First-principles data

Nb4VRh5 (#123) by PET-OMat-S (machine-learned potential) => G_VRH 74.81 GPa, E_VRH 200.7 GPa, c11 338.0 GPa, c12 110.0 GPa, c13 170.7 GPa, c33 321.4 GPa
V6WRu (P4/mmm) by SevenNet-0 (machine-learned potential) => G_VRH 29.02 GPa, E_VRH 83.52 GPa, c11 263.2 GPa, c12 238.2 GPa, c13 190.8 GPa, c33 293.2 GPa
HfScAl (P63/mmc) by MACE-MPA-0 (machine-learned potential) => G_VRH 53.49 GPa, E_VRH 132.6 GPa, c11 146.3 GPa, c12 71.12 GPa, c13 35.04 GPa, c33 186.8 GPa
CdGa4P4S (#160) by PET-OMAD-S (machine-learned potential) => G_VRH 38.33 GPa, E_VRH 98.14 GPa, c11 131.1 GPa, c12 47.22 GPa, c13 40.59 GPa, c33 151.0 GPa